Q: What does r2SCAN meta-GGA give for the (102) surface of Cr5C4N (Amm2) (no spin)?
A: The specific surface energy is 3.58 J m⁻².

Task: estimate the HSE06 hybrid DFT result for CuNi3O7 (P-1, No. 2).
Answer: calculated minimum direct energy gap 0.21 eV